With DFT-HSE06, we obtain for tetragonal Rb₂SnBr₆ (rubidium hexabromostannate(IV)) (space group I4/m) a computed bandgap energy of 2.3 eV.
Calculations on triclinic C₁₅H₁₃ClO₅ (space group P1̄) with DFT-HSE06 yield a computed bandgap energy of 3.2 eV.